the Rh(100) slab with adsorbed Al(acac)(CH₃)₂ (acac: acetylacetonate) was studied in rev-vdW-DF2 (remark: this method missed its lab check), where its adsorption energy, with more negative values meaning stronger binding equals -2.38 eV and its reaction energy to form it from solid aluminum and gaseous CH₄, H₂O and H₂ equals 2.29 eV.
Within r²SCAN+rVV10, initially bare MgO(100) after substitution of 0.7 O/nm² by S (simulation cell with a 1.41 nm² cross-section parallel to the surface) is found to have a mean Bader charge of added S bonded to 4 Mg of -1.68 e and a ⟨d(S–Mg)⟩ for added S bonded to 4 Mg of 2.446 Å.
Calcium at the germanium position in zinc-blende GeSi was studied in DFT (r2SCAN), where its shortest Ca–Si bond length, q = +1 equals 2.74 Å and its Ca displacement from the ideal lattice site, charge state +1 equals 1.21 Å.
A surface Ir atom (bonded to 9 Ir, and to Ti and I of the adsorbate; 1.2 Å below the adsorbate-free surface's top heavy atom; one of 2 alike) beside intact adsorbed TiI4 on Ir(111)-(2×2)-O (θ = 1/4, fcc sites) (adsorbate coverage of 0.98 per nm²) was studied in r²SCAN+rVV10 (remark: at best metastable, as a reacted form is lower; a bond of the surface opens), where its lower end of the Ir–Ir bond-length range equals 2.63 Å, its Ir-Ir bond length (max) equals 2.77 Å, its Ir–Ti bond length to the adsorbate equals 2.83 Å and its Ir–I bond length to the adsorbate equals 2.96 Å.